{"compound": "Y4GaN5", "space_group": "Immm", "method": "LDA", "hole mass (harmonic mean over directions) [m_e]": 0.411}
{"compound": "WTiAl10", "space_group": "P312", "method": "r²SCAN", "resistivity from phonons at 300 K (in the basal plane) [μΩ cm]": 48.33, "resistivity from phonons at 300 K (along c) [μΩ cm]": 82.13, "electron-phonon coupling constant λ": 0.596, "electrons' mean free path at 300 K [nm]": 4.887}
{"compound": "FeSi-type RuGe", "method": "PET-MAD-S 1.6 (machine-learned potential)", "lowest optical phonon at the zone centre (negative if imaginary) [cm⁻¹]": 101.0}
{"compound": "TaVSi2Sb2", "space_group": "P4mm", "method": "PBEsol", "remark": "without LO-TO splitting", "highest zone-center phonon frequency [cm⁻¹]": 383}
{"compound": "CaZrCo2", "space_group": "P4/mmm", "method": "HSE12", "remark": "doubtful; without LO-TO splitting", "highest zone-center phonon frequency [cm⁻¹]": 198}
{"compound": "Hf2AlO", "space_group": "P63/mmc", "method": "PBEsol", "resistivity at 300 K [μΩ cm]": 61.2}
{"compound": "ordered Hf0.5Ti0.5W2", "space_group": "F-43m", "method": "HSE06", "volume [Å³ per atom]": 17.6}
{"compound": "AlAu3", "space_group": "Pm-3m", "method": "vdW-DF-cx", "lowest optical phonon at the zone centre (negative if imaginary) [cm⁻¹]": 47.38}
{"compound": "ordered YCuGe0.5Sn0.5", "space_group": "P-6m2", "method": "vdW-DF3-opt2", "formation energy [eV per atom]": -0.65}
{"compound": "Cs2Na2OAt2", "space_group": "I4/mmm", "method": "PBEsol", "remark": "without LO-TO splitting", "highest zone-center phonon frequency [cm⁻¹]": 290}
{"compound": "ZrVSb", "space_group": "I4/mmm", "method": "r²SCAN", "volume [Å³ per atom]": 19.5}
{"compound": "Fe2Pt", "space_group": "Cmmm", "method": "WC", "remark": "doubtful: it includes the strain energy of another functional's geometry", "formation energy [eV per atom]": -0.11}
{"compound": "Er2ScInO", "space_group": "P4/mmm", "method": "PBEsol", "remark": "doubtful", "volume [Å³ per atom]": 19.6}
{"compound": "AgCu5", "space_group": "P4/mmm", "system": "-1.5% uniaxial strain along [110]", "method": "r²SCAN", "density of states within about 0.2 eV of the Fermi level [states/eV per atom]": 0.286}
{"compound": "3R-MoSe2", "space_group": "R3m", "system": "+1.5% uniaxial strain along [1-100]", "method": "rVV10", "lowest optical phonon at the zone centre (negative if imaginary) [cm⁻¹]": 156.5}
{"compound": "Cs2CdGeCl6", "space_group": "Fm-3m", "method": "PET-MAD-S 1.6 (machine-learned potential)", "volume [Å³ per atom]": 29.4}